DFT results

With r2SCAN meta-GGA, we obtain for AcAlGaH [P3m1] an energy spacing of the two uppermost valence bands of 0.00 eV.
With r2SCAN+rVV10, we obtain for Cs<sub>3</sub>ScSe<sub>3</sub> [C2/m] an energy spacing of the two uppermost valence bands of 0.04 eV.
With r2SCAN meta-GGA, we obtain for AuO(OH) [P-1] an energy spacing of the two uppermost valence bands of 1.01 eV.
With r2SCAN meta-GGA, we obtain for MgO<sub>6</sub>PtY<sub>2</sub> [P2<sub>1</sub>/c] an energy spacing of the two uppermost valence bands of 0.00 eV.
With r2SCAN+rVV10, we obtain for C<sub>6</sub>H<sub>6</sub>ClNO<sub>2</sub>S [Cc] an energy spacing of the two uppermost valence bands of 0.00 eV.
With r2SCAN+rVV10, we obtain for Cl [Cmce] an energy spacing of the two uppermost valence bands of 0.00 eV.
With r2SCAN meta-GGA, we obtain for As<sub>2</sub>HfO<sub>8</sub>Ra [C2/m] an energy spacing of the two uppermost valence bands of 0.01 eV.
With r2SCAN meta-GGA, we obtain for GeO<sub>4</sub>Zn<sub>2</sub> [R-3] an energy spacing of the two uppermost valence bands of 0.00 eV.
With r2SCAN+rVV10, we obtain for C<sub>18</sub>H<sub>38</sub>N<sub>4</sub>O<sub>7</sub> [C2] an energy spacing of the two uppermost valence bands of 0.04 eV.
Calculations on NaScCl4 [Pbcn] with r2SCAN+rVV10 yield an energy spacing of the two uppermost valence bands of 0.00 eV.
With r2SCAN meta-GGA, we obtain for SrMg3GeN4 [Cm] an energy spacing of the two uppermost valence bands of 0.21 eV.
Calculations on AlF<sub>6</sub>NaPb [P-31c] with r2SCAN meta-GGA yield an energy spacing of the two uppermost valence bands of 0.54 eV.
With r2SCAN+rVV10, we obtain for BrI<sub>2</sub>K<sub>3</sub> [P-3m1] an energy spacing of the two uppermost valence bands of 0.00 eV.
Calculations on Ba3Ta2O8 [R-3m] with r2SCAN meta-GGA yield an energy spacing of the two uppermost valence bands of 0.00 eV.
Calculations on Cd<sub>4</sub>Se<sub>6</sub>Si [Cc] with r2SCAN+rVV10 yield an energy spacing of the two uppermost valence bands of 0.00 eV.
With r2SCAN+rVV10, we obtain for C<sub>9</sub>H<sub>19</sub>O<sub>5</sub>P [P-1] an energy spacing of the two uppermost valence bands of 0.00 eV.
With r2SCAN meta-GGA, we obtain for LaMoN<sub>3</sub> [R3c] an energy spacing of the two uppermost valence bands of 0.58 eV.
With r2SCAN+rVV10, we obtain for C<sub>14</sub>H<sub>10</sub>FN<sub>3</sub>O [P-1] an energy spacing of the two uppermost valence bands of 0.00 eV.
With r2SCAN meta-GGA, we obtain for cubic perovskite CsF<sub>3</sub>Sr an energy spacing of the two uppermost valence bands of 0.00 eV.
With r2SCAN meta-GGA, we obtain for CsMoHP2O9 [P21/c] an energy spacing of the two uppermost valence bands of 0.00 eV.
Calculations on Na2Li8U11W2O44 [P-1] with r2SCAN meta-GGA yield an energy spacing of the two uppermost valence bands of 0.05 eV.
With r2SCAN+rVV10, we obtain for C<sub>12</sub>H<sub>18</sub>Cl<sub>2</sub>N<sub>2</sub>O<sub>2</sub> [P-1] an energy spacing of the two uppermost valence bands of 0.00 eV.
With r2SCAN+rVV10, we obtain for C<sub>6</sub>H<sub>4</sub>F<sub>2</sub>O [P2<sub>1</sub>2<sub>1</sub>2<sub>1</sub>] an energy spacing of the two uppermost valence bands of 0.00 eV.
Calculations on AgCuIn<sub>2</sub>Te<sub>4</sub> [I-42m] with r2SCAN+rVV10 yield an energy spacing of the two uppermost valence bands of 0.00 eV.
With r2SCAN meta-GGA, we obtain for BeCaF<sub>5</sub>Na [C2/c] an energy spacing of the two uppermost valence bands of 0.00 eV.
Calculations on In3O2F5 [Pnma] with r2SCAN meta-GGA yield an energy spacing of the two uppermost valence bands of 0.00 eV.
With r2SCAN+rVV10, we obtain for vacancy-ordered double perovskite Br<sub>6</sub>Cs<sub>2</sub>Hf an energy spacing of the two uppermost valence bands of 0.00 eV.
Calculations on Se<sub>2</sub>Sr<sub>3</sub>Te [P-3m1] with r2SCAN+rVV10 yield an energy spacing of the two uppermost valence bands of 0.00 eV.
With r2SCAN+rVV10, we obtain for C<sub>6</sub>FeN<sub>6</sub>Pb<sub>2</sub> [P-3] an energy spacing of the two uppermost valence bands of 0.00 eV.
Calculations on C<sub>7</sub>H<sub>4</sub>Cu<sub>2</sub>N<sub>6</sub> [P2<sub>1</sub>2<sub>1</sub>2<sub>1</sub>] with r2SCAN+rVV10 yield an energy spacing of the two uppermost valence bands of 0.00 eV.
Calculations on BaIr<sub>4</sub>Se<sub>8</sub> [C2/m] with r2SCAN meta-GGA yield an energy spacing of the two uppermost valence bands of 0.00 eV.
Calculations on Mg<sub>3</sub>Rb<sub>2</sub>S<sub>4</sub> [Ibam] with r2SCAN+rVV10 yield an energy spacing of the two uppermost valence bands of 0.03 eV.